Crystal & Symmetry & Functional & Result & experiment \\
\hline
SnIn2Se4 & Cc, #9 & r²SCAN+rVV10 & calculated Eg 1.5 eV & - \\
AsTeSe4 & C2/m & r²SCAN+rVV10 & magnetic moment 0.0 Bohr magnetons per atom & - \\
PbMgTh & I4/mmm, #139 & r²SCAN & enthalpy of formation -0.4 eV atom⁻¹ & - \\
monoclinic copper germanium sulphide & - & r²SCAN & ρ_calc 4.48 g/cc; atomization energy per atom 3.83 eV atom⁻¹ & density = 4.36 g/cm³ \\